formula & space group & case & theory & result \\
\hline
NbTe3 & #63 & - & vdW-DF-cx & heat of formation -0.4 eV per atom \\
SnCdCu2Te2S2 & #5 & temperature: 300 & r2SCAN+rVV10 & κL,c(300 K) from DFT (r2SCAN) + phonon BTE 4.08 W m-1 K-1 \\
Hf5YN6 & #12 & - & r²SCAN & elongation of the equilibrium crystal habit 1; flatness of the Wulff construction 1.008; weighted surface energy of the Wulff shape 1.57 J/m^2; formation energy at a particle size of 5 nm -1.721 eV per atom \\
Ba2Cu2HfS5 & C2/m & - & HSE06 & heat of formation -1.6 eV per atom \\
Ti2SiN & #194 & (0001) surface plane, slab: large & RPBE & E_ads(S) from RPBE -3.40 eV \\
ordered CdTe0.5Se0.5 & #122 & - & HSE06 & theoretical direct band gap 1.46 eV \\
PaFeAl & P-62m & - & r²SCAN & atomic volume 17 Å³ per atom \\
Bi2InO4F & I-4m2 & - & r²SCAN & magnetization M 0.0 μB/atom \\
ordered AgIn0.5Ga0.5TeSe & #5 & - & r²SCAN & atomic volume 29 Å³ per atom \\
inverse perovskite TlCa3N & - & elements: metals & r²SCAN & minimum site-exchange energy of two unlike atoms 3.54 eV \\
Cu4SiP8 & #88 & - & r2SCAN+rVV10 & crystallographic density Dx 4.20 g cm⁻³; energy above the lowest-energy combination of other phases 8 meV per atom; cohesive energy of the solid 4.01 eV per atom \\
AgIn2AsSe2 & I-4m2 & - & HSE06 & atomic volume 28 Å³ per atom \\